Simulation summary

| Compound | Space group | Case | Functional | Remark | Result |
|---|---|---|---|---|---|
| tetragonal HfSiO4 | I41/amd | Ti_Hf-B_Si complex, charge -1, atom: Ti with 8 O at 2.00 to 2.65 Å, part of the defect | HSE06 ΔSCF on r²SCAN geometries | such values missed their lab check, which had only other elements | Ti 2p binding energy minus that of titanium substituting for hafnium in charge state 0 -0.54 eV |
| 4H-SiC | - | Ti_Si-P_C complex, 4H polytype, charge +1, on the C site with 4 Si at 1.89 Å and the Si site with 4 C at 1.88 to 1.89 Å, atom: Ti with 4 C at 1.98 to 2.31 Å, 1 P at 2.39 Å and 3 Si at 2.64 Å, part of the defect | HSE06 ΔSCF on r²SCAN geometries | such values missed their lab check, which had only other elements | Ti 2p binding energy minus that of titanium substituting for silicon in charge state 0 0.05 eV |
| monoclinic HfO2 | - | Ti_Hf-C_O complex, charge -2, on the O site with 4 Hf at 2.14 to 2.25 Å, atom: Ti with 1 C at 1.91 Å and 6 O at 2.00 to 2.44 Å, part of the defect | r²SCAN ΔSCF | such values missed their lab check, which had only other elements | Ti 2p binding energy minus that of titanium substituting for hafnium in charge state 0 -2.41 eV; initial-state contribution to the Ti 2p core-level shift relative to substitutional Ti on the Hf site in charge state 0 -2.17 eV; Ti 2p XPS shift due to final-state effects (referenced to titanium substituting for hafnium in the 0 charge state) -0.24 eV |
| rutile TiO2 | - | vanadium incorporated on the Ti sublattice, charge +1, atom: Ti with 6 O at 1.88 to 2.13 Å, 3.5 Å from the defect | HSE06 ΔSCF on r²SCAN geometries | such values missed their lab check, which had only other elements | ΔEB(Ti 2p) relative to the perfect crystal -0.08 eV |
| molybdenite (MoS2) | P63/mmc | Ti_Mo, 2H polytype, at the measured lattice, charge 0, atom: Ti with 6 S at 2.40 to 2.41 Å, part of the defect | PBEsol ΔSCF on r²SCAN geometries | such values missed their lab check, which had only other elements; less sure, as charge may have moved towards the hole | Ti 2p binding energy minus that of titanium substituting for molybdenum in charge state -2 0.77 eV |
| antiferrodistortive SrTiO3 | - | H_i-V_O complex, charge +1, on the O site with 2 Ti at 1.96 Å and 4 Sr at 2.67 to 2.85 Å, atom: Ti with 5 O at 1.85 to 1.97 Å and 1 H at 2.04 Å, 2.0 Å from the defect | HSE06 ΔSCF on r²SCAN geometries | such values missed their lab check, which had only other elements; the H fills the vacancy | ΔEB(Ti 2p) relative to the perfect crystal -0.24 eV |
| ordered Hf0.5Zr0.5O2 | Pc | Ti_Hf-C_O complex, polar orthorhombic phase, Hf and Zr in alternate (001) planes, charge -2, on the O site with 2 Hf at 2.12 to 2.24 Å and 2 Zr at 2.15 to 2.26 Å, atom: Ti with 1 C at 1.88 Å and 6 O at 2.03 to 2.40 Å, part of the defect | HSE06 ΔSCF on r²SCAN geometries | such values missed their lab check, which had only other elements | Ti 2p binding energy minus that of titanium substituting for hafnium in charge state 0 -2.55 eV |
| amorphous HfO2 between TiN(001) electrodes | - | Ti atom (bonded to 5 N at 2.03 to 2.12 Å; 2.2 Å from the defect's centre; 2.1 Å into the electrode from the electrode's other outer plane) at an N vacancy (4.2 Å into the electrode from the electrode's outer plane) in a stack | PBEsol ΔSCF on r²SCAN geometries | atoms' shifts narrowly missed their lab check; one small model of the interface; the stack has a lower, rebuilt form | Ti 2p binding energy shift with respect to the same atom without the defect -0.27 eV; initial-state term of ΔEB(Ti 2p) relative to the same atom in the defect-free model -0.31 eV; final-state (screening) contribution to the Ti 2p binding energy shift relative to the same atom in the defect-free structure 0.04 eV |
| amorphous Al2O3 sandwiched between TiN(001) electrodes | - | Ti atom (bonded to 5 N at 2.03 to 2.14 Å and 1 O at 2.21 Å; bonded to the added O; 4.2 Å into the electrode from the electrode's outer plane) at O on N's site (4.2 Å into the electrode from the electrode's outer plane) in a stack | LAK ΔSCF on r²SCAN geometries | atoms' shifts narrowly missed their lab check; one small model of the interface; the stack has a lower, rebuilt form | Ti 2p binding energy shift with respect to the same atom without the defect -0.04 eV |
| monoclinic ZrO2(010) sandwiched between TiN(001) electrodes with an excess of 5.5 O atoms/nm² | - | Ti atom (bonded to 1 H at 1.75 Å and 6 N at 2.12 to 2.27 Å; bonded to the added H; 4.3 Å into the electrode from the electrode's outer plane) at interstitial H (3.3 Å into the electrode from the electrode's outer plane) in a stack | PBEsol ΔSCF on r²SCAN geometries | atoms' shifts narrowly missed their lab check; one small model of the interface; a lower structure may be missing | Ti 2p binding energy shift with respect to the same atom without the defect 0.00 eV; initial-state term of ΔEB(Ti 2p) relative to the same atom in the defect-free model -0.03 eV; final-state (screening) contribution to the Ti 2p binding energy shift relative to the same atom in the defect-free structure 0.03 eV |